DFT results

When As₂FeO in Pmc2₁ is calculated with PBEsol+DMFT, the maximum dynamically screened moment of a d shell in the paramagnetic state is 3.762 Bohr magnetons and the largest equal-time local magnetic moment of any d shell is 3.804 Bohr magnetons.
We ran PBEsol+DMFT on Al₃RuSc₃Sn₂ in P6̄2m and found that its maximum dynamically screened moment of a d shell in the paramagnetic state is 0.000 Bohr magnetons, its largest equal-time local magnetic moment of any d shell is 1.420 Bohr magnetons and its m*/m_band is 1.012.
When W2TiSiC4 in P3m1 (-1% biaxial strain in the (0001) plane) is calculated with PBEsol+DMFT, the maximum dynamically screened moment of a d shell in the paramagnetic state is 0.086 Bohr magnetons, the largest equal-time local magnetic moment of any d shell is 1.479 Bohr magnetons and the m*/m_band is 1.016.
When Ta4WCr in P4/mmm is calculated with PBEsol+DMFT, the maximum dynamically screened moment of a d shell in the paramagnetic state is 0.415 Bohr magnetons, the largest equal-time local magnetic moment of any d shell is 1.924 Bohr magnetons and the m*/m_band is 1.125.
We ran PBEsol+DMFT on AuCCrHf₂ in P4/mmm (pressure: 4 GPa) and found that its maximum dynamically screened moment of a d shell in the paramagnetic state is 0.586 Bohr magnetons, its largest equal-time local magnetic moment of any d shell is 1.992 Bohr magnetons and its m*/m_band is 1.297.
When Ni₄Sb₄Ti₂Zr in I4̄2m is calculated with PBEsol+DMFT, the maximum dynamically screened moment of a d shell in the paramagnetic state is 0.032 Bohr magnetons and the largest equal-time local magnetic moment of any d shell is 1.625 Bohr magnetons.
We ran PBEsol+DMFT on NiAs-type niobium(II) sulfide in P6₃/mmc and found that its maximum dynamically screened moment of a d shell in the paramagnetic state is 0.145 Bohr magnetons, its largest equal-time local magnetic moment of any d shell is 1.687 Bohr magnetons and its m*/m_band is 1.117.
We ran PBEsol+DMFT on CoMg in Pm3̄m and found that its maximum dynamically screened moment of a d shell in the paramagnetic state is 0.589 Bohr magnetons, its largest equal-time local magnetic moment of any d shell is 1.396 Bohr magnetons and its m*/m_band is 2.099.
When CrRuVZr in P4mm (at the lattice parameters of TaZrCrRu) is calculated with PBEsol+DMFT, the maximum dynamically screened moment of a d shell in the paramagnetic state is 0.895 Bohr magnetons, the largest equal-time local magnetic moment of any d shell is 2.303 Bohr magnetons and the m*/m_band is 1.616.
We ran PBEsol+DMFT on FeHgNNi₂ in P4/mmm and found that its maximum dynamically screened moment of a d shell in the paramagnetic state is 2.152 Bohr magnetons and its largest equal-time local magnetic moment of any d shell is 2.485 Bohr magnetons.
We ran PBEsol+DMFT on Z phase (CrNNb) (applied [100]–[001] shear of +3%) and found that its maximum dynamically screened moment of a d shell in the paramagnetic state is 0.140 Bohr magnetons, its largest equal-time local magnetic moment of any d shell is 1.916 Bohr magnetons and its m*/m_band is 1.225.
We ran PBEsol+DMFT on STi₂ in P6₃/mmc and found that its maximum dynamically screened moment of a d shell in the paramagnetic state is 0.107 Bohr magnetons, its largest equal-time local magnetic moment of any d shell is 1.616 Bohr magnetons and its m*/m_band is 1.200.